DFT results

- GaCd2CuTe4 (I-42m): HSE net magnetic moment 0.00 μB/atom
- sulvanite-type NbCu3Se4, (1 0 0) face: r2SCAN+rVV10 ionization energy 4.75 eV
- Be2Si2AsP3 (C2): full matrix elements in PBEsol, on HSE06's bands electron mobility from full matrix elements 840 cm²/(V s)
- Rh4Sc3Li (R-3m), (0001) face: r²SCAN surface energy 1.72 J/m2
- Zn2CaAs2 (P-3m1): PBEsol, with HSE06's band energies weighted electron mobility, the mobility times the density-of-states mass to the power 3/2 120 cm²/(V s), electron mobility along c, where the crystal is tetragonal, trigonal or hexagonal 47 cm²/(V s)
- spinel Cr2ZnS4 (Fd-3m): time-dependent r2SCAN main peak of electron energy loss by TDDFT 21.4 eV
- CuPtHf2 (P21/m): r²SCAN bulk modulus 163 GPa
- YSe3 (Cmcm): rev-vdW-DF2 formation energy -1.27 eV/atom